DFT (LDA) run on Sc6CrTe2 in P-62m, Se substituting for Te, 1 in 6 (remark: doubtful: it includes the strain energy of another functional's geometry) finished: energy of substitution = -0.51 eV
hybrid DFT (HSE06) run on Sn2Ge3 in C2, substitutional In on the Sn site (next to 2 Ge and 2 Sn), 1 in 12 finished: energy of substitution = 0.48 eV